{"formula": "Ta₄W₃Cr", "sg": "No. 123", "xc": "DFT (r2SCAN)", "second-order elastic constant C11 [GPa]": 361, "second-order elastic constant C12 [GPa]": 170, "second-order elastic constant C13 [GPa]": 168, "second-order elastic constant C33 [GPa]": 366, "second-order elastic constant C44 [GPa]": 67.3, "second-order elastic constant C66 [GPa]": 68.6}
{"formula": "Ni₂MnTe₃", "sg": "No. 11", "xc": "r2SCAN+rVV10", "per-atom electron population of the occupied Te(5p) states": 4.4, "DOS-weighted average of E − EF over occupied Te 5p states [eV]": -3.40}
{"formula": "Ca₂MgGa₆", "sg": "No. 164", "xc": "DFT (r2SCAN)", "main component Vzz of the EFG tensor at Ca [×10²¹ V/m²]": 0.52, "EFG asymmetry parameter η at the Ca site": 0.00, "Ca NQCC (absolute value) [MHz]": 0.515, "highest nuclear quadrupole resonance frequency of calcium [MHz]": 0.110, "main component Vzz of the EFG tensor at Mg [×10²¹ V/m²]": -0.29, "EFG asymmetry parameter η at the Mg site": 0.00}
{"formula": "MgRh₃Si₇", "sg": "No. 167", "xc": "DFT (r2SCAN)", "bare conduction-electron plasma energy Ep [eV]": 3.01, "lowest of the three principal unscreened plasma energies [eV]": 2.94, "lowest volume plasmon energy Ep [eV]": 20.28, "solar absorptance of an opaque sample [%]": 51, "luminous transmittance of a 10 nm thick film [%]": 23, "energy width ΔE of the hyperbolic window [eV]": 0.00}
{"formula": "Sr₂Pd₃PtZn₄", "sg": "No. 115", "xc": "DFT (r2SCAN)", "per-atom electron population of the occupied Pd(4d) states": 9.7, "DOS-weighted average of E − EF over occupied Pd 4d states [eV]": -3.07, "per-atom electron population of the occupied Pt(5d) states": 9.4, "DOS-weighted average of E − EF over occupied Pt 5d states [eV]": -3.08, "per-atom electron population of the occupied Zn(3d) states": 10, "DOS-weighted average of E − EF over occupied Zn 3d states [eV]": -7.30}
{"formula": "Cs2SbF5", "sg": "Cmcm", "xc": "r2SCAN shifted to the HSE06 gap", "n∞": 1.59, "electronic part of the relative permittivity (εel)": 2.52, "refractive index at a wavelength of 589 nm": 1.61, "long-wavelength birefringence": 0.050, "birefringence at 589 nm": 0.054, "Vd": 46}
{"formula": "GdAmV₂O₈", "sg": "No. 119", "xc": "r2SCAN shifted to the HSE06 gap", "n∞": 2.02, "electronic part of the relative permittivity (εel)": 4.09, "refractive index at a wavelength of 589 nm": 2.07, "long-wavelength birefringence": 0.150, "birefringence at 589 nm": 0.164, "Vd": 26}
{"formula": "hexagonal close-packed xenon", "xc": "r2SCAN + spin-orbit coupling", "spin splitting of the valence band [meV]": 0.00, "linear spin-splitting coefficient for holes [eV Å]": 0.00, "conduction-band spin splitting Δc [meV]": 0.00, "conduction band spin splitting parameter αc [eV Å]": 0.00}
{"formula": "Th₂CH₂", "sg": "No. 164", "xc": "DFT (r2SCAN)", "per-atom electron population of the occupied Th(6d) states": 2.5, "per-atom electron population of the occupied Th(5f) states": 0.5, "DOS-weighted average of E − EF over occupied Th 5f states [eV]": -2.39, "per-atom electron population of the occupied C(2p) states": 3.1, "DOS-weighted average of E − EF over occupied C 2p states [eV]": -2.18, "per-atom electron population of the occupied H(1s) states": 1.1}
{"formula": "Fe2IrPt", "sg": "I4/mmm", "xc": "DFT (r2SCAN)", "main component Vzz of the EFG tensor at Fe [×10²¹ V/m²]": -0.58, "EFG asymmetry parameter η at the Fe site": 0.00}
{"formula": "HfTiCSb", "sg": "No. 164", "xc": "DFT (r2SCAN)", "density of states at the Fermi level with spin-orbit coupling [per eV per atom]": 0.59}
{"formula": "Co₃Al₃Si", "sg": "No. 166", "xc": "DFT (r2SCAN)", "optical absorption per unit volume of a small spherical particle in water between 400 and 700 nm [μm²/μm³]": 24, "optical absorption per unit volume of a small spherical particle in water between 700 and 1350 nm [μm²/μm³]": 8.0}
{"formula": "Ba₆CmO₈", "sg": "No. 225", "xc": "DFT (r2SCAN)", "depth of the other spin channel's band edge below the valence band maximum [eV]": 0.73, "CBM offset between the two spin channels [eV]": 2.07}
{"formula": "Mg₄Zn₃Sb₂O₁₂", "sg": "No. 15", "xc": "DFT (r2SCAN)", "second-order elastic constant C46 [GPa]": 6.2}
{"formula": "CaLaCuGe₃", "sg": "No. 69", "xc": "DFT (r2SCAN)", "remark": "metallic, and in good metals electrons carry most of the heat", "ratio of bulk to shear moduli (K/G)": 1.51, "longitudinal wave speed cL [km s⁻¹]": 4.89, "transverse acoustic velocity [km s⁻¹]": 2.90, "average elastic wave velocity vm [km s⁻¹]": 3.21, "ΘD [K]": 341, "minimum lattice thermal conductivity κ_min [W/m·K]": 0.76}
{"formula": "KNi₂S₂", "sg": "No. 139", "xc": "DFT (r2SCAN)", "main component Vzz of the EFG tensor at K [×10²¹ V/m²]": -1.04, "EFG asymmetry parameter η at the K site": 0.00, "K NQCC (absolute value) [MHz]": 1.52, "highest nuclear quadrupole resonance frequency of potassium [MHz]": 0.759, "main component Vzz of the EFG tensor at Ni [×10²¹ V/m²]": -2.81, "EFG asymmetry parameter η at the Ni site": 0.00}